First-principles data

## AgEuIn (Imm2)
r²SCAN results
cell volume per atom: 26.1 Å³/atom

## As2Au4Mg (R-3m)
r²SCAN results
cell volume per atom: 25.5 Å³/atom

## Ag2I4LiNa (I-4m2)
r²SCAN results
cell volume per atom: 29.7 Å³/atom

## CuO4Tm2 (Cmce)
r²SCAN results
cell volume per atom: 12.0 Å³/atom